Relaxed structures from a DFT study of interstitial Ir in SiC (P63mc); 4H polytype

They can include metastable forms, forms that only their symmetry keeps from distorting, and reference structures, such as a clean host or a free molecule. Many lattices were held, and may come from another functional. Learned potentials proposed many of the starting structures, and made any amorphous part.

A supercell with the defect (80 C, 1 Ir and 80 Si atoms, charge +3), relaxed in r2SCAN:
161
Lattice="-6.1558 10.6622 0 7.6948 -2.6655 -10.0772 -12.3116 -5.3311 0" pbc="T T T"
Si -3.074 -5.332 -10.074
Si 0 -5.331 -10.073
Si -6.155 0.003 -10.074
Si -7.695 2.666 -10.072
Si -4.62 2.663 -10.074
C 4.612 -2.815 -8.252
C -4.481 -2.587 -8.252
C 1.41 2.735 -8.253
C -6.145 -5.341 -8.187
C -3.078 -5.328 -8.184
C -7.689 -2.652 -8.188
C -1.508 -2.657 -8.194
C 1.549 -2.665 -8.186
C -9.235 -0.002 -8.185
C -6.154 -0.002 -8.184
C -3.057 0.022 -8.195
C 0.007 0.004 -8.188
C 3.068 -0.007 -8.186
C -10.776 2.666 -8.186
C -7.698 2.666 -8.186
C -4.628 2.659 -8.189
C -1.562 2.674 -8.197
C -6.156 5.331 -8.188
C -3.092 5.305 -8.194
C -0.011 5.326 -8.202
Si -5.911 -3.409 -7.657
Si 4.611 -1.168 -7.655
Si 2.835 1.911 -7.655
Si -3.009 -3.555 -7.56
Si 0.01 -3.559 -7.556
Si -1.535 -0.884 -7.557
Si -4.585 -0.828 -7.559
Si -9.228 1.782 -7.553
Si -6.16 1.782 -7.554
Si -3.088 1.79 -7.559
Si -0.066 1.774 -7.559
Si -7.688 4.44 -7.554
Si -4.629 4.428 -7.557
Si -1.55 4.439 -7.558
Si 1.515 4.487 -7.56
Si -3.114 7.051 -7.559
Si 0.026 7.066 -7.56
Si -4.586 -6.235 -7.529
Si -7.693 -0.854 -7.527
Si 1.509 -0.907 -7.527
Ir -7.691 -4.442 -6.888
C -3.074 -3.553 -5.672
C -10.773 -0.887 -5.67
C -4.615 -0.884 -5.67
C -1.541 -0.887 -5.665
C -12.311 1.775 -5.67
C -9.233 1.778 -5.662
C -6.156 1.781 -5.662
C -3.08 1.779 -5.665
C -0.004 1.777 -5.669
C -10.758 4.436 -5.652
C -7.692 4.442 -5.663
C -4.618 4.441 -5.664
C -1.541 4.442 -5.664
C -6.156 7.104 -5.665
C -3.081 7.105 -5.668
C -7.698 -6.227 -5.637
C -9.239 -3.55 -5.641
C -6.15 -3.549 -5.639
C -7.693 -0.87 -5.649
C 1.521 -0.899 -5.647
Si -6.086 -5.372 -4.952
Si -1.529 -2.661 -5.041
Si -7.693 -2.582 -4.952
Si -4.575 -2.641 -5.037
Si -9.24 0.014 -5.029
Si -6.143 0.019 -5.028
Si -3.072 0.007 -5.038
Si -0.019 0.002 -5.028
Si 3.005 -0.043 -4.951
Si -10.764 2.654 -5.03
Si -7.692 2.668 -5.035
Si -4.617 2.668 -5.04
Si -1.549 2.669 -5.038
Si 1.5 2.687 -5.032
Si -9.214 5.333 -5.032
Si -6.153 5.327 -5.038
Si -3.082 5.321 -5.039
Si -0.009 5.325 -5.034
Si -1.541 7.949 -5.032
Si -4.626 7.978 -5.027
C -10.768 -2.669 -3.156
C -4.625 -2.671 -3.164
C -9.23 -0.001 -3.151
C -3.078 -0.001 -3.151
C -13.851 2.67 -3.155
C -10.771 2.668 -3.151
C -7.694 2.665 -3.15
C -4.616 2.665 -3.15
C -1.538 2.664 -3.15
C -9.235 5.332 -3.155
C -3.078 5.331 -3.151
C -7.692 7.997 -3.161
C -9.24 -5.335 -3.111
C -7.695 -2.661 -3.113
C -12.308 0.001 -3.149
C -6.152 0 -3.147
C -0.002 0.001 -3.146
C -12.31 5.327 -3.114
C -6.156 5.33 -3.149
C -4.617 7.993 -3.145
Si -10.786 -4.441 -2.502
Si -7.695 -4.443 -2.493
Si -12.313 -1.777 -2.525
Si -9.241 -1.767 -2.503
Si -6.145 -1.767 -2.504
Si -3.074 -1.784 -2.538
Si -13.851 0.885 -2.527
Si -10.761 0.894 -2.529
Si -7.691 0.892 -2.519
Si -4.616 0.89 -2.526
Si -1.54 0.887 -2.524
Si -15.394 3.54 -2.502
Si -12.306 3.54 -2.503
Si -9.228 3.555 -2.52
Si -6.156 3.552 -2.529
Si -3.079 3.553 -2.536
Si -10.761 6.22 -2.508
Si -7.698 6.222 -2.536
Si -4.618 6.216 -2.524
Si -6.158 8.883 -2.518
C -7.711 6.227 -0.65
C -9.24 8.864 -0.652
C -10.775 -4.44 -0.616
C -12.308 -1.774 -0.624
C -9.236 -1.775 -0.617
C -6.153 -1.776 -0.618
C -13.847 0.89 -0.624
C -10.748 0.901 -0.644
C -7.686 0.89 -0.626
C -4.614 0.888 -0.623
C -1.54 0.886 -0.622
C -12.311 3.549 -0.618
C -15.388 3.551 -0.615
C -9.227 3.558 -0.627
C -6.154 3.554 -0.624
C -3.076 3.554 -0.631
C -13.852 6.219 -0.614
C -10.778 6.216 -0.625
C -4.617 6.218 -0.621
C -6.156 8.884 -0.623
Si -12.276 0.02 -0.064
Si -3.08 -0.035 -0.065
Si -6.185 5.345 -0.066
Si -9.22 0.004 -0.006
Si -6.156 -0.001 -0.002
Si -10.762 2.674 -0.006
Si -7.695 2.663 -0.006
Si -4.61 2.669 -0.041
Si -1.544 2.668 -0.039
Si -9.241 5.332 -0.01
Si -3.076 5.324 -0.041
Si -10.778 7.986 -0.005
Si -7.699 7.994 -0.019
Si -4.617 7.999 -0.001
Si -6.153 10.66 -0.001
